TaNb₃O₈ (C2/m), +1% uniaxial strain along [100] by revPBE => N(E) within ~0.4 eV of E_F 0.464 states/eV per atom
Bi₂Sb₂Te₃Se₃, 2D form, +1.6% biaxial strain in its plane by GGA-PBEsol => calculated smallest direct gap 0.715 eV